Calculated properties

At the SCAN level, Na3LuCl6 [R3] shows a reciprocal of the direction-averaged inverse hole effective mass of 1.671 mₑ.

According to DFT (r2SCAN), As4CdGa2Sn [I-42m] has a single-crystal elastic constant C33 of 95.07 GPa, a single-crystal elastic constant C44 of 44.40 GPa, an isotropic Poisson ratio (VRH) of 0.269, a polycrystalline P-wave velocity of 4.458 km s⁻¹, a v_t (polycrystal) of 2.506 km s⁻¹ and an elastic Debye temperature θ_D of 282.2 K.

At the TASK level, O3PbSn [R3c] shows a strong-absorption onset (α = 10 μm⁻¹) of 4.615 eV, an optical reflectivity at a wavelength of 589 nm of 13.56 %, a RI at 589 nm of 2.166, an extinction coefficient at 589 nm of 0.000, a RI at 193 nm of 2.846 and an extinction coefficient at 193 nm of 1.051.

According to PBEsol+DMFT, MnNi3Pt2 [Pmmm] (under 4 GPa pressure) has a largest paramagnetic-state d-shell local moment at long times of 3.380 μ_B and a largest instantaneous d-electron local moment of 3.583 μ_B.

At the SevenNet-0 (machine-learned potential) level, AlInMgSe4 [I-4] shows an average volume per atom of 28.2 A^3/atom.

At the DFT (PBEsol) level, La2Zn3Si [Fmmm] shows a frequency of the lowest Γ-point optical mode (negative values denote imaginary frequencies) of -41.34 cm-1.

According to PET-OMAD-S (machine-learned potential), B2 AlIr (uniaxial strain ∥ [001]: +1.5%, transverse dimensions constant) has an E_strained − E_unstrained of 3.087 meV/atom and a uniaxial stress σ (positive in tension) of 4.809 GPa.

According to hybrid DFT (HSE06), Cr8N [P42/mnm] has a ΔH_f of 0.87 eV/atom.

According to SevenNet-l3i5 (machine-learned potential), Zr4GaSnC2 [P-6m2] has a compression modulus of 128 GPa.

According to PET-OMAD-S (machine-learned potential), AlAsIn2Sb2 [F222] has an average volume per atom of 23.9 A^3/atom.

According to DFT (r2SCAN), AgO2Rb5Te [P4/mmm] has a ρ of 3.745 g/cc, an average nearest-neighbor distance of 2.666 Å, an a-axis lattice constant of 5.662 Å, a c lattice constant of 9.610 Å and a mean distance between the rubidium site and the 2 closest atoms of 2.836 Å.

According to DFT (r2SCAN), MnB4 [Pnnm] (+2.25% uniaxial strain along [100]) has an optical reflectivity at a wavelength of 589 nm of 39.29 %, a RI at 589 nm of 3.819, a RI at 193 nm of 2.078 and an extinction coefficient at 193 nm of 1.933.